Within r2SCAN, Sr$_{2}$LaScO$_{5}$ [P1, no. 1] is found to have a cell volume per atom of 15 Å³ per atom.
RuNb$_{2}$O$_{5}$ [C2/m, no. 12] was studied in r2SCAN (remark: the magnetic order is undecided), where its magnetization M equals 0.0 μ_B/atom.
Within r2SCAN, Cu$_{2}$Be$_{2}$GeO$_{5}$ [P2$_{1}$/m, no. 11] is found to have a ρ of 5.46 g/cm³, an energy above the lowest-energy combination of other phases of 70 meV per atom and a cohesion energy of 5.18 eV atom⁻¹.
Cu2VO5 [Pnnm] was studied in r²SCAN+U, where its cell volume per atom equals 13 Å³ per atom.
BiCuNi2O4 [P21/m] (no spin) was studied in r²SCAN+rVV10, where its ρ equals 8.11 g/cm³, its cohesion energy equals 4.45 eV atom⁻¹ and its density of states at the Fermi level equals 0.227 per eV per atom.
Within r2SCAN, Cu$_{3}$TaO$_{4}$ [C2/c, no. 15] is found to have an E$_{form}$ of -1.5 eV atom⁻¹.
Within DFT (HSE06), NiTeO3 [R-3] (start: HSE06) is found to have a HSE06 generalized Kohn–Sham gap underlying the G₀W₀ calculation of 3.98 eV.
Within r2SCAN, W2FeSn [I4/mmm] is found to have an E$_{form}$ of 0.1 eV atom⁻¹.
TaC$_{2}$O$_{6}$ [P1, no. 1] was studied in r²SCAN+rVV10, where its calculated band-gap energy equals 1.8 eV.
Mn$_{2}$MoAl [Fm-3m, no. 225] was studied in r2SCAN, where its cell volume per atom equals 14 Å³ per atom.
ReCoCu$_{2}$AuGe [Cm, no. 8] was studied in r2SCAN, where its E$_{form}$ equals 0.0 eV atom⁻¹.
Within HSE06, Na$_{21}$CaZr$_{12}$O$_{35}$(NO$_{2}$) [Pm, no. 6] is found to have a ρ of 4.01 g/cm³ and an energy above the lowest-energy combination of other phases of 50 meV per atom.
the Ba$_{3}$Fe$_{2}$O$_{8}$(110) surface [C2/m, no. 12] was studied in r2SCAN (remark: may be polar), where its surface energy equals 0.6 J/m².
CrZr2AsSe4 [R-3m] was studied in r²SCAN+rVV10, where its cell volume per atom equals 24 Å³ per atom.
the post-aragonite barium carbonate(111) surface was studied in r2SCAN, where its surface energy equals 0.5 J/m².
Within r2SCAN, CoAl(B$_{3}$O$_{7}$)(OH) [Pna2$_{1}$, no. 33] is found to have a ρ of 2.21 g/cm³, an energy above the lowest-energy combination of other phases of 55 meV per atom and a cohesion energy of 5.98 eV atom⁻¹.
Within LAK, Sr$_{2}$Mg$_{3}$ZnP$_{4}$ [Pm, no. 6] is found to have a magnetization M of 0.0 μ_B/atom.
Within r²SCAN+U, Cu$_{2}$Co$_{5}$O$_{8}$ [P2/m, no. 10] is found to have a cell volume per atom of 10 Å³ per atom.
Within r2SCAN, CsCuFe$_{2}$Se$_{4}$ [Ccc2, no. 37] is found to have an E$_{form}$ of -0.7 eV atom⁻¹.
layered perovskite Sr$_{2}$VO$_{4}$ was studied in the RPA on the spins' coupling (on r²SCAN+U's orbitals), where its E$_{AFM}$ − E$_{FM}$ (RPA) equals -62 meV per magnetic atom and its exchange coupling J through a single anion (RPA) equals -15.6 meV.
Within r2SCAN, the TaMn$_{2}$Fe$_{6}$(10-10) surface [R-3, no. 148] is found to have a surface energy of 2.3 J/m².
Within PBEsol, ThGaSi [I4$_{1}$md, no. 109] (compare: mixture) is found to have a V$_{PBEsol}$ of 20.81 Å³ per atom and a PBEsol formation energy of -0.638 eV atom⁻¹.
Within r2SCAN, Mn$_{2}$RuP$_{3}$ [Pnma, no. 62] is found to have a bulk modulus B of 122 GPa.
CrHfO$_{5}$ [Pnma, no. 62] was studied in r²SCAN+rVV10, where its ρ equals 5.25 g/cm³, its energy above the lowest-energy combination of other phases equals 70 meV per atom and its cohesion energy equals 6.08 eV atom⁻¹.